{"formula": "ordered Si₀.₁₂₅Ge₀.₈₇₅", "sg": "P4̄3m, cubic", "xc": "GFN1-xTB (tight binding)", "mean atomic volume [Å³ per atom]": 24.0}
{"formula": "WSeTe", "case": "neutral Se-on-Te antisite in a sheet, 36-atom cell, from the pure elements", "xc": "r2SCAN meta-GGA", "remark": "doubtful: it includes the strain energy of another functional's geometry", "defect formation energy [eV]": -0.88}
{"formula": "barium niobium ruthenium oxide Ba₂NbRuO₆", "sg": "Fm3̄m, cubic", "xc": "r2SCAN meta-GGA", "density of electronic states g(E) within roughly 0.4 eV on either side of the Fermi level [states/eV per atom]": 0.262, "DOS spin polarization near EF [%]": -89.31, "shear modulus (VRH average) [GPa]": 76.26, "E_Hill [GPa]": 200.6, "largest on-site spin moment [μ_B]": 0.632, "Voigt-Reuss-Hill Poisson ratio ν_VRH": 0.315}
{"formula": "Pd2Ni3Ir3Si8", "sg": "Cm", "xc": "DFT (PBEsol)", "mean separation ⟨d⟩ between nickel and its 10 closest neighbors [angstrom]": 2.549, "mean separation ⟨d⟩ between iridium and its 10 closest neighbors [angstrom]": 2.597}